Q: What does r2SCAN+rVV10 give for adsorbed CH4 on β-Si3N4(10-10) with surface densities of 4.5 nm⁻² NH2 and 4.5 nm⁻² NH (molecular adsorbate, areal density 0.76 nm⁻²)?
A: The deformation energy of the surface is 0.00 eV, the deformation energy of the adsorbate is 0.00 eV, the interaction energy of the deformed adsorbate and surface is -0.20 eV, the nonlocal dispersion term of the adsorption energy is -0.12 eV, the zero-point energy change on adsorption is 0.03 eV and the highest harmonic wavenumber of the adsorbate is 3140 cm-1.